1. zinc-blende ZnSe (F-43m), Li on Zn's site, charge -1, Td symmetry: RPBE at r2SCAN's lattice average Li–Se bond length (4 bonds of the defect Li, 64-site supercell, single k-point) 2.430 Å